{"compound": "GaEt3 adsorbed on bare C54-TiSi2(001)", "system": "adsorbed without dissociation, 0.64/nm²", "method": "rev-vdW-DF2", "remark": "the thin slab distorts; the surface is metastable, as it has a lower form; at best metastable, as a reacted form is lower in r2SCAN+rVV10", "shortest bond from adsorbate Ga to surface Ti [Å]": 2.93}